Computed values

Compound; Space group; Case; Functional; Remark; Result; experiment
IGZO; P2/m, No. 10; W–Sn defect pair (WIn–SnGa), with its cations ordered, on the In site with 6 O neighbours at a mean 2.19 Å, net spin 1 μB at charge +3 and 2 μB at charge +2; DD-r2SCAN; "the same atoms are lower as another defect; the pair isn't bound at some charges"; "(+3/+2) charge transition level above the VBM 2.73 eV; (+3/+2) charge transition level below the CBM 1.35 eV"; -
rutile TiO2; P42/mnm; Ru on Ti's site, net spin 1 μB at charge -1 and 0 μB at charge -2; DD-r2SCAN; depends on the cell's size; "(-1/-2) charge transition level above the VBM 2.79 eV; (-1/-2) charge transition level below the CBM 0.68 eV"; -
Co_i in amorphous MgSiO3; -; mean over cells' lowest sites; DD-PBE0 on r2SCAN geometries; "not checked against measurements; a learned potential made the glass"; "(+3/+2) charge transition level above the VBM 1.23 eV; (+2/+1) charge transition level above the VBM 4.81 eV; (+1/-1) charge transition level above the VBM 5.96 eV"; -
baddeleyite-type hafnia; -; Si–Nb defect pair (SiHf–NbHf), net spin 1 μB at charge 0 and 2 μB at charge -1, in a metastable form at charge -1; DD-r2SCAN; -; "(0/-1) charge transition level above the VBM 5.37 eV; (0/-1) charge transition level below the CBM 1.21 eV"; -
rhombohedral LAO; R-3c, No. 167; Sn atom occupying an Al lattice site (SnAl), net spin 1 μB at charge 0 and 0 μB at charge -1; HISS; "one charge is never the lowest (negative U); this method missed its lab check"; "(0/-1) charge transition level above the VBM 5.43 eV; (0/-1) charge transition level below the CBM 0.73 eV"; -
gallium(III) arsenide; -; Mo interstitial defect (Mo_i), net spin 1 μB at charge +1 and 0 μB at charge 0; r2SCAN; this method missed its lab check; "(+1/0) charge transition level above the VBM 0.63 eV; (+1/0) charge transition level below the CBM 0.33 eV"; -
GaAlSb2; P-4m2; O on Sb's site, an ordered alloy; HSE06; "spin-orbit coupling matters here, and is left out; this method missed its lab check"; "(+1/-1) charge transition level above the VBM 0.63 eV; (+1/-1) charge transition level below the CBM 0.47 eV"; -
gallium(III) nitride; -; Sn–Mn defect pair (SnGa–MnGa), in its lowest form at each charge; HSE06; "the pair may not be bound; not checked against measurements"; "(+2/+1) charge transition level above the VBM 0.46 eV; pressure coefficient of the (+2/+1) transition level relative to the valence band maximum 5 meV/GPa; pressure derivative of the (+2/+1) level depth below the conduction-band minimum 33 meV/GPa"; -
diamond cubic Si; Fd-3m; Nb on Si's site; DD-RSH-CAM; less sure for a partly filled d or f shell; (+1/0) charge transition level above the VBM 0.36 eV; Si (Fd-3m): defect level below the conduction band 0.62 eV (for Nb, donor, Nb implanted, junction space-charge techniques)
MgZnSe2; P-4m2, No. 115; Ti atom occupying a Zn lattice site (TiZn), an ordered alloy; r2SCAN+rVV10 with HSE06 band edges; "less sure for a partly filled d or f shell; the host's gap may be too narrow; this method missed its lab check"; "(+2/+1) charge transition level above the VBM 0.86 eV; (+2/+1) charge transition level below the CBM 2.09 eV; (+1/0) charge transition level above the VBM 1.86 eV; (+1/0) charge transition level below the CBM 1.08 eV"; -
zinc-blende AlP; F-43m; Li on Al's site; DD-RSH-CAM; -; "(+1/0) charge transition level above the VBM 0.14 eV; (+1/0) charge transition level below the CBM 2.35 eV"; -
β-silicon nitride; -; C–C defect pair (CSi–CSi), in its lowest form at each charge; DD-r2SCAN; "the pair may not be bound; not checked against measurements"; "(+1/0) charge transition level above the VBM 1.99 eV; pressure coefficient of the (+1/0) transition level relative to the valence band maximum 33 meV/GPa; pressure derivative of the (+1/0) level depth below the conduction-band minimum -19 meV/GPa"; -
hafnon (hafnium orthosilicate); -; Y–P defect pair (YHf–PSi), in its lowest form at each charge; DD-r2SCAN; not checked against measurements; "(+1/0) charge transition level above the VBM 0.73 eV; pressure coefficient of the (+1/0) transition level relative to the valence band maximum -9 meV/GPa; pressure derivative of the (+1/0) level depth below the conduction-band minimum 34 meV/GPa"; -
Al8SbAs7; F-43m; Ag on Al's site, an ordered alloy, on the 16e site with 4 As neighbours at a mean 2.48 Å; r2SCAN with HSE06 band edges + a polaron self-interaction correction; "less sure for a partly filled d or f shell; may be too deep"; "(-1/-2) charge transition level above the VBM 1.05 eV; (-1/-2) charge transition level below the CBM 0.60 eV"; -
galena (lead(II) sulfide); Fm-3m, No. 225; B atom occupying a Pb lattice site (BPb); DD-RSH-CAM + a hydrogenic model with r2SCAN's band mass; "spin-orbit coupling matters here, and is left out; this method missed its lab check"; "(+1/0) charge transition level above the VBM 0.59 eV; (+1/0) charge transition level below the CBM 0.00 eV"; -
Ti_i in amorphous Si4O5N2; -; mean over cells' lowest sites; PBEsol on r2SCAN geometries; "not checked against measurements; a learned potential made the glass; charge or spin leaves the guest in some cells; an electronic state is unsure"; "(+3/+2) charge transition level above the VBM 0.19 eV; (+2/+1) charge transition level above the VBM 0.87 eV"; -